{"compound": "Ru3ZrC", "space_group": "Pm-3m", "method": "optB86b-vdW", "computed electronic band gap [eV]": 0.00}
{"compound": "LuScO3 (lutetium scandate)", "space_group": "P3m1", "method": "GW (G0W0 from PBE)", "remark": "doubtful", "computed electronic band gap [eV]": 4.45}